Simulation summary

- SnGe [P6$_3$mc], under uniaxial strain of +1% in the [0001] direction, other dimensions fixed: SCAN mean density of states in a window of roughly ±0.2 eV centred on E$_F$ 0.031 states/eV per atom, strain energy 1.035 meV per atom, uniaxial tensile stress (negative in compression) 1.192 GPa
- MnPd5 [Cmmm]: r2SCAN+SOC mean density of states in a window of roughly ±0.2 eV centred on E$_F$ 0.772 states/eV per atom, maximum local spin moment 4.150 Bohr magnetons, maximum absolute local orbital moment 0.023 Bohr magnetons
- BaSrCuZn [R3m], cell parameters taken from BaSrPtZn: DFT-r2SCAN mean density of states in a window of roughly ±0.2 eV centred on E$_F$ 0.832 states/eV per atom, directionally averaged bare plasma frequency 3.647 eV, in-plane Drude plasma frequency 3.813 eV, intraband plasma frequency ω$_p$ (E ∥ c) 3.288 eV, mean ρ$_0$ × λ over crystal directions 18.25 10⁻¹⁶ Ω m², in-plane ρ$_0$ × λ (⊥ c) 16.69 10⁻¹⁶ Ω m²
- NbNi$_2$Si$_2$ [I4/mmm]: DFT-HSE06 mean density of states in a window of roughly ±0.2 eV centred on E$_F$ 0.289 states/eV per atom, G$_H$ 96.07 GPa, E$_{Hill}$ 250.4 GPa, C$_{11}$ 301.0 GPa, C$_{12}$ 160.1 GPa, C$_{13}$ 162.9 GPa
- RuPt$_5$ [Cmmm]: DFT (LDA) mean density of states in a window of roughly ±0.2 eV centred on E$_F$ 1.566 states/eV per atom
- NbSi [Fm-3m]: WC mean density of states in a window of roughly ±0.2 eV centred on E$_F$ 0.711 states/eV per atom, avg. Fermi velocity v$_F$ 5.271 10⁵ m/s
- SrAu$_2$GaSn [I$\bar{4}$m2]: r2SCAN+SOC mean density of states in a window of roughly ±0.2 eV centred on E$_F$ 0.402 states/eV per atom
- Ca$_3$Zn [Pm$\bar{3}$m], cell parameters taken from Ca$_3$Mg: HISS mean density of states in a window of roughly ±0.2 eV centred on E$_F$ 0.735 states/eV per atom
- Ru$_2$GeSi [Fm$\bar{3}$m]: DFT-HSE06 mean density of states in a window of roughly ±0.2 eV centred on E$_F$ 0.119 states/eV per atom
- HfRh2Cu [P4/mmm]: DFT-PBEsol mean density of states in a window of roughly ±0.2 eV centred on E$_F$ 0.881 states/eV per atom, avg. Fermi velocity v$_F$ 2.853 10⁵ m/s, G$_H$ 93.88 GPa, E$_{Hill}$ 245.8 GPa, C$_{11}$ 306.0 GPa, C$_{12}$ 146.7 GPa
- GeSSe [P3m1]: rSCAN mean density of states in a window of roughly ±0.2 eV centred on E$_F$ 0.086 states/eV per atom
- La$_4$Mg$_3$Ga [R$\bar{3}$m], +1.5% uniaxial deformation along [1$\bar{1}$00]: DFT-PBEsol mean density of states in a window of roughly ±0.2 eV centred on E$_F$ 1.019 states/eV per atom, strain energy 1.197 meV per atom, uniaxial tensile stress (negative in compression) 0.846 GPa